Calculated properties

Li3TlZn4F12 (Im-3)
functional: DFT (r2SCAN)
atomic volume: 11.2 Å³ per atom

Sr2LaIn2Sb4 (C2/m)
functional: r2SCAN+rVV10
modulus of elasticity in shear: 8.8 GPa
Young's modulus E: 24.2 GPa
ν: 0.38
density: 5.83 g/cc
bulk modulus (K): 33.8 GPa
universal anisotropy index A^U: 12

TiNi2Ga5 (I4/mmm)
functional: DFT (r2SCAN)
4p orbital population per Ga atom (occupied states): 2.2
centre of gravity of the occupied Ga 4p states with respect to the Fermi energy: -4.51 eV

Ta4C2SbP (P-6m2)
functional: DFT (r2SCAN)
ε′(633 nm): 2.0
imaginary permittivity ε″ at 633 nm: 24

Li2CrO2F (P-3m1)
functional: hybrid DFT (HSE06)
maximum magnitude of the atomic-sphere moment μ(Cr): 2.44 μ_B

TlAgCu2Br4 (I222)
functional: r2SCAN+rVV10
EFG tensor eigenvalue Vzz for Tl: 2.79 ×10²¹ V/m²
EFG asymmetry parameter η at the Tl site: 0.18
EFG tensor eigenvalue Vzz for Ag: -2.91 ×10²¹ V/m²
EFG asymmetry parameter η at the Ag site: 0.19
EFG tensor eigenvalue Vzz for Cu: -6.97 ×10²¹ V/m²
EFG asymmetry parameter η at the Cu site: 0.21

MgRh2Si2 (I4/mmm)
functional: DFT (r2SCAN)
free-carrier plasma energy without interband screening: 5.02 eV
unscreened plasma energy (minimum over polarisation directions): 4.59 eV
lowest volume plasmon energy Ep: 17.75 eV
solar-weighted absorptance of an optically thick sample: 43 %
T_vis of a 10 nm film: 22 %
width of the hyperbolic frequency range: 0.00 eV

La2IrAgAu (P4/nmm)
functional: DFT (r2SCAN)
mean atoms-in-molecules (AIM) basin volume for La: 22.5 Å3
mean atoms-in-molecules (AIM) basin volume for Ir: 32.6 Å3
mean atoms-in-molecules (AIM) basin volume for Ag: 20.1 Å3
mean atoms-in-molecules (AIM) basin volume for Au: 28.4 Å3

Hf5Ge3B (P63/mcm)
functional: DFT (r2SCAN)
minimum Hf–B interatomic distance: 2.38 Å
minimum Hf–Ge interatomic distance: 2.78 Å
distance between nearest hafnium atoms: 2.79 Å

RbTi2Cl7 (P21/m)
functional: r2SCAN+U+rVV10
hole effective mass along the b axis: 44 m_0

SrSn5Te6 (C2/m)
functional: r2SCAN+rVV10
11 component of the elastic stiffness tensor in Voigt notation: 78.9 GPa
12 component of the elastic stiffness tensor in Voigt notation: 19.7 GPa
13 component of the elastic stiffness tensor in Voigt notation: 34.4 GPa
22 component of the elastic stiffness tensor in Voigt notation: 78.6 GPa
23 component of the elastic stiffness tensor in Voigt notation: 35.0 GPa
33 component of the elastic stiffness tensor in Voigt notation: 63.9 GPa

ZrPt6Cu (P4/mmm)
functional: DFT (r2SCAN)
computed band gap with SOC: 0.00 eV

TiCl3 (P-1)
functional: r2SCAN+U+rVV10
minimum Ti–Cl interatomic distance: 2.38 Å

DyCu2Ge2 (I4/mmm)
functional: DFT (r2SCAN)
interband contribution to ε2 at 0.5 eV: 24
interband contribution to ε2 at 0.75 eV: 23
interband contribution to ε2 at 1 eV: 28
interband contribution to ε2 at 1.25 eV: 27
interband contribution to ε2 at 1.5 eV: 28
interband contribution to ε2 at 2 eV: 15

Fe2CoPt3 (Cmmm)
functional: DFT (r2SCAN)
atomic volume: 13.7 Å³ per atom

Y2MnFeO6 (P21/c)
functional: r2SCAN+U
net spin moment: 0.00 μB/atom